Calculated properties

pristine Cu(111), reaction Ru(tmm)(CO)3 → Ru(tmm)(CO)2* + CO* (Ru(tmm)(CO)3 = tricarbonyl(trimethylenemethane)ruthenium) at a full inhibitor layer of CF3COOH (bound by CF3COOH → C2O2F3* + ½ H2; 6.1 per nm²), 1.48 nm² cell by r2SCAN+rVV10 (remark: a surface atom is drawn up, over an unknown barrier; an unconfirmed saddle) -> Bader charge of the reacting Cu atom at the transition state 0.72 e, Bader charge of the reacting Ru atom at the transition state 0.75 e, Bader charge of the reacting C atom at the transition state 1.02 e